TaNi3 in No. 69 by r2SCAN -> lattice parameter a 5.091 Å, b 5.095 Å, unit-cell parameter c 7.421 Å, mass per unit volume 12.32 g/cm3, mean nearest-neighbour distance 2.546 Å, average bond length from Ta to its 12 closest atoms 2.573 Å